Zn₃AsBrCl₂ (Pm) by DFT-PBEsol (remark: doubtful) => mean electronic dielectric constant ε_∞ 4.926, long-wavelength index of refraction (isotropic average) 2.219
intermetallic Sm₂ZnIn (P4/mmm) by PET-OMat-S (machine-learned potential) => mean atomic volume 26.2 Å^3/atom
LaAl2Si2 (P-3m1), +3% biaxial strain in the (0001) plane by r2SCAN-L => density of electronic states g(E) within roughly 0.2 eV on either side of the Fermi level 0.371 states/eV per atom, elastic strain energy 12.66 meV per atom, mean biaxial stress (tension positive) 3.364 GPa
intermetallic LaRu (Pm-3m) by DFT-PBEsol => mean atomic volume 21.4 Å^3/atom
Sr₂CdSb₂ (strontium cadmium antimonide) (Cmc2₁), uniaxially strained by -0.5% along [001] by revM11 => computed min. direct gap 5.145 eV
TlZnInI2Br4 (C2) by DFT-PBEsol (remark: without LO-TO splitting) => highest Γ-point phonon frequency 176 cm-1
AgGaBr₄ (silver gallium bromide) (C2) by DFT-r2SCAN => static ε_r 5.4
RbMgSbCl₆ (P312) by HSE06+BSE => binding energy E_bind of the lowest momentum-direct exciton 1.070 eV, energy of the first bright exciton 3.358 eV, refractive index at λ = 589 nm from the Bethe–Salpeter equation 2.024